With HSE12, we obtain for NbRh2 (Fd-3m) a calculated electronic band gap of 0.0 eV.